DFT results

formula & symmetry & method & GH [GPa] & polycrystalline Young's modulus (Hill) [GPa] & elastic constant C11 [GPa] & elastic constant C12 [GPa] & elastic constant C13 [GPa] & elastic constant C33 [GPa] \\
\hline
RuAl₂ & I4/mmm, #139 & MACE-MPA-0 (machine-learned potential) & 113.5 & 280.0 & 273.2 & 127.4 & 113.2 & 322.1 \\